Simulation summary

| compound | system | functional | remark | result |
|---|---|---|---|---|
| (2×1) Si(100) with H on every dimer atom, one each | etch step (*O)(*Si)(*SiH)SiF + HF(g) + H2O(g) → (*O)(*Si)SiF2 + *SiH2 + H2O(g) (HF breaking the Si-Si dimer bond, with H2O as the proton's relay; O inserted in one of its back bonds), 1.18 nm² supercell | ωB97M-V//r²SCAN+rVV10 with a CCSD(T) cluster correction | not checked against measurements | pre-reaction coadsorption energy of both molecules, negative when bound -0.81 eV; ΔE<sub>rxn</sub> (separated reactants → separated products) -1.95 eV; ΔE<sub>rxn</sub> (separated reactants → adsorbed products, before desorption) -2.18 eV; desorption energy of the volatile product 0.23 eV |
| a-SiO<sub>2</sub> with 4.1 Si-CH<sub>3</sub> groups/nm² | etch step (*O)2Si(CH3)2 + HF(g) + H2O(g) → (*O)2SiF(CH3) + CH4(g) + H2O(g) (HF replacing CH3, with H2O as the proton's relay), reacting Si: initial d(Si-O) = 1.64, 1.65 Å, d(Si-C) = 1.84, 1.85 Å, 1.85 Å bond broken, 1.45 nm² supercell | HSE06-D3(BJ)//r²SCAN+rVV10 with a CCSD(T) cluster correction | not checked against measurements; one patch of a glass that a learned potential made; one site of one small amorphous model | ΔE<sub>ads</sub> of the co-adsorbed reactant pair (negative if favorable) -0.86 eV |